crystal  symmetry  system  theory  remark  formation energy [eV]
SiO2  P1  neutral O vacancy (site 5 of 8), 24-atom cell, O-rich  DFT (PBE)  doubtful  5.55
Co4GeSi3  R3  neutral Co-on-Ge antisite, 32-atom cell, from the pure elements  DFT (PBEsol)  -  1.31
Sb2SeTe2  P1  neutral Se vacancy (6-fold site), 30-atom cell, from the pure elements  rev-vdW-DF2  doubtful: it includes the strain energy of another functional's geometry  1.61
SrPd3O4  Pm-3n  neutral Sr vacancy, 32-atom cell, from the pure elements  PET-OMat-S (machine-learned potential)  -  6.38